DFT results

Ca3Al2As4 in #15
functional: r²SCAN with HSE06 band edges
Fermi-level limit for hole doping measured upward from the top of the valence band: -0.53 eV
n-type doping limit below the CBM: 0.20 eV

wurtzite ZnO, Al_Zn-S_O complex
functional: PBE0
pair binding energy for Al_Zn⁺ + S_O⁰ → (Al_Zn–S_O)⁺ (positive means attraction): -0.50 eV